First-principles data

Ge dangling-bond defect (three Si nearest neighbors) near the interface of SiO2 with (001)-oriented relaxed Si0.75Ge0.25, 0.5 Å into the Si0.75Ge0.25 from interface 2, total charge 0, reaction: Ge• + H2O → Ge-OH + H by r2SCAN meta-GGA (remark: one path at one site in one model; the released atom ends up bonded, not free; the reactants have a lower arrangement; only H's modes are counted; not checked against measurements) -> ΔZPE of the forward barrier for H -0.201 eV, zero-point energy correction to the forward activation energy, with deuterium -0.142 eV, ZPE(transition state) − ZPE(final state) for hydrogen -0.082 eV, ZPE(transition state) − ZPE(final state) for deuterium -0.058 eV, zero-point vibrational energy (ZPVE) correction to the energy of reaction, with H -0.118 eV, zero-point energy correction to the reaction energy, with deuterium -0.084 eV
N vacancy near the interface of a SiO2 layer on the polar faces of Al0.25Ga0.75N, 0.7 Å into the Al0.25Ga0.75N from interface 2, the N face, (000-1), of Al0.25Ga0.75N against SiO2, total charge +1, reaction: among the atoms of the N vacancy + H2, a step that breaks Al-H, Ga-H, Ga-H and Si-H and forms Al-H, Ga-H, Ga-H and Si-H by r2SCAN meta-GGA (remark: one path at one site in one model; a more direct path may be much lower; only H's modes are counted; not checked against measurements) -> ΔZPE of the forward barrier for H 0.000 eV, zero-point energy correction to the forward activation energy, with deuterium 0.000 eV, ZPE(transition state) − ZPE(final state) for hydrogen 0.000 eV, ZPE(transition state) − ZPE(final state) for deuterium 0.000 eV, zero-point vibrational energy (ZPVE) correction to the energy of reaction, with H 0.000 eV, zero-point energy correction to the reaction energy, with deuterium 0.000 eV
Si dangling bond back-bonded to two Si and one O near the HfO2/Si(001) interface, 0.4 Å into the Si from interface 1, the upper (001) face of Si against HfO2, total charge 0, reaction: Si-H + H2O → Si-OH + H2 by r2SCAN meta-GGA (remark: one path at one site in one model; more than one step, with one saddle converged; the reactants have a lower arrangement; the start differs between HSE06 and r2SCAN; only H's modes are counted, with one too many at the saddle; not checked against measurements) -> ΔZPE of the forward barrier for H -0.142 eV, zero-point energy correction to the forward activation energy, with deuterium -0.100 eV, ZPE(transition state) − ZPE(final state) for hydrogen 0.019 eV, ZPE(transition state) − ZPE(final state) for deuterium 0.014 eV, zero-point vibrational energy (ZPVE) correction to the energy of reaction, with H -0.162 eV, zero-point energy correction to the reaction energy, with deuterium -0.114 eV
ordinary Al–O bond near the interface between the Al2O3 film and the As-terminated In0.5Ga0.5As(001) surface, 1.0 Å into the amorphous Al2O3 from interface 1, the upper As-terminated (001) face of In0.5Ga0.5As against Al2O3, total charge 0, reaction: Al-O + HCl → Al-Cl + H-O by r2SCAN meta-GGA (remark: one path at one site in one model; the bonds that change differ from those named; an end point may not be fully relaxed; more than one step, with one saddle converged; the path dips below its start; only H's modes are counted; not checked against measurements) -> ΔZPE of the forward barrier for H -0.058 eV, zero-point energy correction to the forward activation energy, with deuterium -0.041 eV, ZPE(transition state) − ZPE(final state) for hydrogen -0.167 eV, ZPE(transition state) − ZPE(final state) for deuterium -0.118 eV, zero-point vibrational energy (ZPVE) correction to the energy of reaction, with H 0.108 eV, zero-point energy correction to the reaction energy, with deuterium 0.077 eV